Computed values

N vacancy in the near-interface region of Si3N4 on polar-face Al0.25Ga0.75N, depth 5.3 Å in a-Si3N4 from interface 2 with the N face (000-1) of Al0.25Ga0.75N, site with 3 Si neighbours
functional: TASK
remark: one site in one model; a metastable level in HSE06; includes a wider rearrangement of the stack; the same calculation in HSE06 missed its lab check
(+2/+1) charge transition level above the VBM of Al0.25Ga0.75N: 1.48 eV

H_i near the SiO2/Al0.25Ga0.75N interfaces (polar faces of Al0.25Ga0.75N), 4.8 Å into the Al0.25Ga0.75N from interface 2, the N face, (000-1), of Al0.25Ga0.75N against SiO2, bonded to 1 N at charge +1, bonded to 2 Al + 1 Ga at charge -1
functional: TASK
remark: one site in one model; the same calculation in HSE06 missed its lab check
(+1/-1) charge transition level above the VBM of Al0.25Ga0.75N: 2.51 eV